Computed values

When Sc3Al2InN6 in Cm is calculated with WC (remark: doubtful: it includes the strain energy of another functional's geometry), the energy of mixing from ScInN2 and ScAlN2 in the C2/m structure is 25.99 meV/atom.